First-principles data

| Compound | Symmetry | Case | lab value | Theory | Remark | Result |
|---|---|---|---|---|---|---|
| lead silicide Pb₅Si₃ | Amm2, #38 | - | - | hybrid DFT (HSE06) | - | formation energy per atom 0.40 eV atom⁻¹ |
| GeSi5 | P2/m | - | - | DFT (PBEsol) | - | formation energy per atom 0.01 eV atom⁻¹ |
| intermetallic CaLaPdAu | Amm2, #38 | on the lattice of CaLaPdCu | - | hybrid DFT (HSE06) | - | calculated E_gap 0.00 eV |
| NiAs-type barium oxide | P6₃/mmc, #194 | - | BaO (NaCl type, Fm-3m): smallest direct gap 3.98 eV (single crystal, 2 K, direct gap at X point) | B1WC | - | calculated smallest direct gap 3.756 eV |
| Ca2Al2S2Se3 | P-3m1 | - | - | rVV10 | - | lowest ω_opt(Γ) (< 0 if imaginary) 39.32 cm-1 |
| MgZn3Ge4O12 | C2 | - | - | DFT (PBEsol) | - | V/N 11.1 Å3/atom |
| Pt3GeSi2 | C222 | - | - | OFR2 | doubtful | DOS near E_F (about ±0.2 eV) 0.405 states/eV per atom |
| BaLaPt2Zn2 | P-3m1 | - | - | MACE-MPA-0 (machine-learned potential) | - | elastic stiffness c44 22.82 GPa; Poisson's ratio (Hill) 0.361; polycrystalline longitudinal elastic wave velocity v_l 3.103 km s⁻¹; isotropic aggregate V_S 1.447 km s⁻¹; elastic-constant Debye temperature T_D 165.8 K |